Calculated properties

| formula | space group | system | experiment | theory | result |
|---|---|---|---|---|---|
| TiSi2C3 | I-4m2 | +2% (001) biaxial strain | - | DFT-r2SCAN | calculated smallest direct gap 1.143 eV |
| HfVW | Imma | - | - | SevenNet-0 (machine-learned potential) | lowest optical phonon at the zone centre (negative if imaginary) 38.13 cm⁻¹ |
| Ag3VO4 | C2/c | +3% (001) biaxial strain | - | PET-MAD-S 1.6 (machine-learned potential) | energy relative to the unstrained cell 4.431 meV/atom; mean in-plane stress, positive in tension 1.522 GPa |
| PbSiGe2 | P-4m2 | +0.5% biaxial strain in the (001) plane | - | DFT-r2SCAN | lattice constant a 4.175 Å; lattice constant c 5.993 Å; density 6.049 g/cm³; mean distance to the nearest neighbour 2.519 Å; shortest distance from Ge to its first shell of neighbours 2.463 Å; longest distance from Ge to its first shell of neighbours 2.686 Å |
| Fe2Pt2Cu3 | I4/mmm | constrained to the Fe2Pt2Ni3 lattice | - | DFT-PBEsol | density of states within about 0.2 eV of the Fermi level 0.550 states/eV per atom; spin polarisation near the Fermi level -32.57 %; largest spin moment on one atom 2.758 μB |
| CuAu-ordered GaP0.5As0.5 | P-4m2 | +1% (100) biaxial strain | GaP0.5As0.5 (alloy, F-43m): smallest direct gap = 2.04 eV (polycrystal, 1e+17 carriers per cm³, 300 K, electroreflectance) | DFT (LDA) | calculated smallest direct gap 0.826 eV |
| NbReS2Se2 | P-6m2 | - | - | r2SCAN+D3(BJ) | volume 19.5 Å³ per atom |
| ZnAl4 | R-3m | - | - | PET-OMat-S (machine-learned potential) | formation energy 0.01 eV per atom |